First-principles data

According to r2SCAN, the beta-trisilicon tetranitride (0001) surface [P63/m] (7.3 Å thick film) has an ionization energy of 5.94 eV.
At the MACE-MPA-0 (machine-learned potential) level, a N(O) center in tetragonal argentous oxide [P42/nnm] (1-in-8 doping, with -1.6% equibiaxial strain parallel to (001)) shows a substitution energy of 2.75 eV.
According to PBEsol, the (110) surface of B2 HfCo [Pm-3m] (8.8 Å film) (remark: not the ground state; doubtful) has a density of states N(E) averaged over approximately E_F ± 0.2 eV of 0.700 states/eV per atom and a largest on-site spin moment of 0.000 μ_B.
According to SevenNet-0 (machine-learned potential), the (11-20) surface of CoCuSi4 [R-3m] (5.8 Å film) has a specific surface energy of 0.99 J/m2.
At the PBEsol level, tetragonal InLi2O4Sc [I-4m2] (remark: without LO-TO splitting) shows an ω_max(Γ) of 575 1/cm.
At the PBEsol level, a (110)-cut slab of IrRu (slab thickness ca. 8 Å, Miller indices {100} in the underlying cubic lattice, Ge substitution at the outermost Ir positions) shows a density of states N(E) averaged over approximately E_F ± 0.2 eV of 1.264 states/eV per atom.
At the LDA level, the trigonal MnS2Zn (11-20) surface [P3m1] (5.8 Å thick film) (remark: not the ground state) shows a CBM depth below vacuum of 4.40 eV.
According to PBE+D3, a 2D sheet of Bi3SbTe6 (remark: doubtful) has a CBM depth below vacuum of 4.42 eV.